Simulation summary

## O at the Σ11 (113)[1-10] STGB of Cu (fcc), solute coverage 1.18 atoms/nm²
r²SCAN results
remark: this method missed its lab check
segregation energy from its most stable site in bulk Cu (negative if bound) (most stable site): -0.69 eV

## reaction CH3NCH2* + O* → CH3NCH* + OH* on the Ru(0001) surface
RPBE//rev-vdW-DF2 results
remark: not checked against measurements
reaction energy (each species adsorbed separately): 0.20 eV

## MeNH2 adsorbed on amorphous SiO2 with 4.1 OH per nm², coverage 0.69 per nm², intact
CCSD(T)-corrected RPA+rSE//r2SCAN+rVV10 results
remark: this method missed its lab check; one small patch, and a learned potential made the glass; the surface is metastable, as it has a lower form
adsorption energy (negative if bound): -0.89 eV

## vapor-phase conversion of IrCl(CO)2 into IrH(OH)Cl(CO)2 via H2O oxidative addition
CCSD(T)//ωB97X-D3(BJ) results
remark: the same calculation in ωB97M-V missed its lab check on activation energies; its basis overbinds saddles with such heavy atoms, so the barrier is probably too low
activation enthalpy at 298 K (from separated reactants, singlet path): 35.4 kJ/mol

## NiRhP (P4/nmm), r2SCAN-optimized geometry
r²SCAN results
ballistic conductance per area (across the (001) plane): 0.224 ×10¹⁵ S/m²
ballistic conductance per area (across the (100) plane): 0.255 ×10¹⁵ S/m²
ballistic conductance per area (across the (110) plane): 0.244 ×10¹⁵ S/m²
ballistic conductance per area (across the (101) plane): 0.242 ×10¹⁵ S/m²
ballistic conductance per area (across the (111) plane): 0.241 ×10¹⁵ S/m²

## wurtzite GaN, complex formed by interstitial hydrogen and a missing gallium atom, charge -1, spin 1/2, about C1 symmetry, nucleus: Ga with 4 N at 1.93 to 1.96 Å, 1.93 Å from the atom with the most spin
HSE06 results
quadrupole coupling eQVzz/h of ⁶⁹Ga: 13.6 MHz
field-gradient asymmetry η: 0.23
net spin on the atom (in its Voronoi cell): -0.005 electrons
net s spin on the atom (in its PAW sphere): -0.006 electrons
net p spin on the atom (in its PAW sphere): -0.012 electrons
net d spin on the atom (in its PAW sphere): 0.009 electrons

## 5L WS2 (AbA BaB AcA BaB AbA), bottom-up stacking notation, uppercase anions
LDA results
remark: not checked against measurements; the LDA lacks long-range dispersion
interlayer binding energy (per interface): 12.38 meV/Å²

## amorphous indium zinc oxide (1:1 In:Zn) with one O replaced by N, 3-fold O site, pre-defect distances 1.86/1.88 Å to Zn and 2.07 Å to In
DD-PBE0 results
remark: a learned potential made the glass; not checked against measurements, and a related check on crystals missed; a single hole may be bound too weakly; one site in one model
effective correlation energy U: 0.69 eV